{"compound": "AlP/ZnS0.9375Se0.0625 on AlP(110)", "method": "HSE06 + SOC", "ΔE_v (AlP relative to ZnS0.9375Se0.0625) [eV]": 0.552, "theoretical bandgap of AlP [eV]": 2.250, "theoretical bandgap of ZnS0.9375Se0.0625 [eV]": 3.113}
{"compound": "VB(111) (CrB type)/Nb(110) interface", "method": "r²SCAN+rVV10", "metal–substrate distance [Å]": 1.74}